Q: What does r2SCAN meta-GGA give for Cs2 O3 Pb1 (#63)?
A: The computed band gap is 2.05 eV.

Task: estimate the HSE06 hybrid DFT result for Cu1 N3 Si2 (#44).
Answer: computed band gap 3.10 eV

Q: What does HSE06 hybrid DFT give for CdZrF6 (Fm-3m)?
A: The computed band gap is 8.18 eV.

Task: estimate the HSE06 hybrid DFT result for PbICl (P4/nmm).
Answer: computed band gap 3.48 eV

Q: What does HSE06 hybrid DFT give for Na2Te (Fm-3m)?
A: The computed band gap is 2.88 eV.

Q: What does r2SCAN meta-GGA give for F6 Li1 Rb2 Sc1 (#225)?
A: The computed band gap is 7.58 eV.

Task: estimate the r²SCAN+U result for CoFe4GaO8 (P21).
Answer: computed band gap 0.74 eV

Task: estimate the HSE06 hybrid DFT result for Ba2 Br5 Cs1 (#140).
Answer: computed band gap 5.33 eV